We ran r²SCAN+U on C3Li3MnO9 (Ama2, no. 40) (remark: the magnetic order is undecided) and found that its net spin moment is 0.25 μ_B/atom.
We ran r²SCAN on Ba3N4Zn3 (I-43m, no. 217) and found that its E_form is -0.24 eV per atom.